DFT results

Compound; Functional; Energy referenced to the starting point [eV]
Si: silicon with 1 B and 1 Sn added, and 3 Si removed, in charge state −1, structure adf9e2; r2SCAN; -1.18